First-principles data

[r²SCAN molecular dynamics] Si(111) with one Si-H bond per outermost atom, of which 0.9 per nm² are converted to Si-F, recoil ejection of F from the surface, T = 0 K, cell area A = 1.15 nm², outward recoil ⊥ surface, outermost F bound to 1 surface Si (remark: not checked against measurements): estimated outward translational energy of the desorbed F atom after a recoil of 6.639 eV = 0.17 eV, estimated outward translational energy of the desorbed F atom after a recoil of 8.448 eV = 2.22 eV
[r²SCAN molecular dynamics] tungsten (110) (clean starting surface, added fluorine coverage 10.6 nm⁻²), recoil ejection of F from the surface, outermost F atom with 2 F-W bonds to the surface, recoil along the outward surface normal, 0.85 nm² cell, 0 K (remark: not checked against measurements): estimated outward translational energy of the desorbed F atom after a recoil of 5.636 eV = 0.28 eV, estimated outward translational energy of the desorbed F atom after a recoil of 7.716 eV = 2.31 eV
[r²SCAN molecular dynamics] fluorinated monoclinic HfO2(001), with 7.6 bridging F per nm², recoil ejection of F from the surface, kick 25° from the outward normal at a random open azimuth to the F atom, which has 2 F-Hf bonds to the surface and is outermost, 1.06 nm² cell at 0 K (remark: not checked against measurements; the fragment may still share charge with the slab where its flight was stopped): estimated outward translational energy of the desorbed F atom after a recoil of 9.732 eV = 0.17 eV
[r²SCAN molecular dynamics] H-terminated Si0.5Ge0.5(100)-(2×1) (one H per dimer atom) after addition of 1.6 HF per nm², recoil ejection of F from the surface, T = 0 K, cell area A = 1.22 nm², outward recoil ⊥ surface, F bound to 1 surface Si, height −0.23 Å relative to the topmost atom (remark: not checked against measurements): estimated outward translational energy of the desorbed F atom after a recoil of 7.8 eV = 0.11 eV, estimated outward translational energy of the desorbed F atom after a recoil of 9.096 eV = 1.84 eV
[r²SCAN molecular dynamics] (100)-oriented TiN with 1.4 × 10¹⁴ fluorine atoms/cm² added to its bare surface, recoil ejection of F from the surface, T = 0 K, cell area A = 0.71 nm², outward recoil ⊥ surface, outermost F bound to 1 surface Ti (remark: not checked against measurements; the fragment may still share charge with the slab where its flight was stopped): estimated outward translational energy of the desorbed F atom after a recoil of 6.416 eV = 0.20 eV